DFT results

At the SCAN level, Fe1 Mn1 Ni1 Pt1 (Pmmm, #47) shows a theoretical VBM–CBM gap of 0.00 eV. According to HSE06@PBE, Ba1 O6 Pb1 Zr2 (P4/mmm, #123) has a theoretical VBM–CBM gap of 4.67 eV.